Within r²SCAN + spin-orbit coupling, orthorhombic SiP₂ (Pnma) is found to have a spin-orbit-induced spin splitting in the valence band of 0.00 meV, a VB spin-splitting coefficient α of 0.00 eV Å, a conduction-band spin splitting of 0.00 meV and a linear spin-splitting coefficient of the conduction band of 0.00 eV Å.
Hg2SnS2Br2 (P21/c) was studied in r²SCAN + spin-orbit coupling, where its spin-orbit-induced spin splitting in the valence band equals 0.00 meV, its VB spin-splitting coefficient α equals 0.00 eV Å, its conduction-band spin splitting equals 0.00 meV and its linear spin-splitting coefficient of the conduction band equals 0.00 eV Å.
ordered Cs₀.₅Rb₀.₅SeH (Pm) was studied in r²SCAN + spin-orbit coupling, where its spin-orbit-induced spin splitting in the valence band equals 0.00 meV, its VB spin-splitting coefficient α equals 0.07 eV Å and its conduction-band spin splitting equals 0.00 meV.
Within r²SCAN + spin-orbit coupling, ZnRhF₅ (C2/c) is found to have a spin-orbit-induced spin splitting in the valence band of 0.00 meV, a VB spin-splitting coefficient α of 0.00 eV Å, a conduction-band spin splitting of 0.00 meV and a linear spin-splitting coefficient of the conduction band of 0.00 eV Å.
Within r²SCAN + spin-orbit coupling, K3PO3S (R3c) is found to have a spin-orbit-induced spin splitting in the valence band of 0.00 meV and a conduction-band spin splitting of 0.00 meV.
Within r²SCAN + spin-orbit coupling, Rb₂Re₃S₆ (C2/c) is found to have a spin-orbit-induced spin splitting in the valence band of 0.00 meV, a VB spin-splitting coefficient α of 0.00 eV Å, a conduction-band spin splitting of 0.00 meV and a linear spin-splitting coefficient of the conduction band of 0.00 eV Å.
Within r²SCAN + spin-orbit coupling, K₄As₂O₅ (Cm) is found to have a spin-orbit-induced spin splitting in the valence band of 0.00 meV and a conduction-band spin splitting of 0.00 meV.
CsNa₂Li₄B₇O₁₄ (P1̄) was studied in r²SCAN + spin-orbit coupling, where its spin-orbit-induced spin splitting in the valence band equals 0.00 meV, its VB spin-splitting coefficient α equals 0.00 eV Å, its conduction-band spin splitting equals 0.00 meV and its linear spin-splitting coefficient of the conduction band equals 0.00 eV Å.